Simulation summary

PBE+D3(BJ) run on Ag8SO3 in F-43m finished: harmonic mean of the directional hole effective masses = 0.469 m_0
DFT (PBEsol) run on Mg2Zn2S3Se in P3m1, (11-20) face, thickness t = 7.9 Å finished: calculated band gap = 2.6 eV
DFT (PBE) run on In2GaN3 in C2/m, neutral Ga vacancy, under +2.25% of biaxial strain in the (10-10) plane ({211} on the underlying cubic axes), 24-atom cell (remark: doubtful: the moment doesn't fit the electron count, so bands are partly filled on this k-mesh) finished: net magnetic moment of the simulation cell (spin only) = 2.038 μ_B, highest spin moment of any atom = 0.320 μ_B
PBE+D3(BJ) run on VPBr in P6_3mc, atomically thin sheet, 3 layers thick finished: cleaving energy = 0.7 J m-2
DFT (PBE) run on AlIn2P2As in Cm finished: harmonic mean of the directional hole effective masses = 0.144 m_0, mixing energy relative to In3P2As and Al3P2As in the Cm structure = 15.90 meV atom⁻¹
DFT (PBEsol) run on WMo2Si6 in C222 finished: compression modulus = 226 GPa
DFT-LDA run on Ta2O5 in Cmmm, Cl atom occupying an O lattice site (site 3 of 3), 1-in-20 replacement finished: energy of substitution = 3.5 eV
r2SCAN+SOC run on Hf3TiC2N2 in P4mm, neutral C vacancy (next to 5 Hf and 1 Ti), 32-atom cell finished: mean density of states in a window of roughly ±0.4 eV centred on EF = 0.296 states/eV per atom
PET-OMAD-S (machine-learned potential) run on monoclinic Ga2S3 in Cc, (010) surface, 9.8 Å film finished: surface energy γ = 0.5 J m-2
GFN1-xTB (tight binding) run on SiGe in Pmm2 finished: calculated largest eigenvalue gap in the neighborhood of the Fermi level = 0.231 eV, calculated occupied-unoccupied gap = 0.231 eV; vs measured: Si0.5Ge0.5 (alloy, amorphous): optical gap 1.43 eV (film, hydrogenated a-Si,Ge:H, about 50 at.% Ge, magnetron sputtered, Tauc plot)
DFT (PBEsol) run on HfZrTi2Ge4Si4 in C2 finished: density = 6.745 g/cm^3, average nearest-neighbor distance = 2.625 angstrom, cell length a = 8.840 angstrom, cell parameter along the b axis = 8.557 angstrom, cell parameter along the c axis = 5.001 angstrom, ∠(a, c) of the conventional cell = 90.06 °
r2SCAN meta-GGA run on Si2CGe in P3m1, neutral Ge vacancy, 36-atom cell finished: mean density of states in a window of roughly ±0.4 eV centred on EF = 0.128 states/eV per atom
r2SCAN meta-GGA run on KIF4 in Fmmm, S atom occupying an I lattice site, 1-in-4 replacement finished: energy of substitution = 1.0 eV
rev-vdW-DF2 run on SnGeSe2 in Pmc2_1, Sb atom occupying a Sn lattice site, doped with 12.5% antimony, biaxially strained by -0.5% in the ordered crystal's own (001) plane finished: cell length a = 4.012 angstrom, cell parameter along the b axis = 4.423 angstrom, cell parameter along the c axis = 11.34 angstrom, ⟨dNN⟩ (dopant site, 3-fold coordination) = 2.737 angstrom, ΔV_atom/V_atom = -0.220 %
PET-OMat-S (machine-learned potential) run on Ta2W2GeSi7 in Imm2, neutral vacant Si site (site 4 of 7), 24-atom simulation cell, with respect to the elemental phases finished: formation energy E_f = 2.6 eV
PBEsol+D3(BJ) run on Cd2PCl in P3m1, Bi substituting for Cd (3-fold site), 5.56% Bi finished: calculated occupied-unoccupied gap = 0.000 eV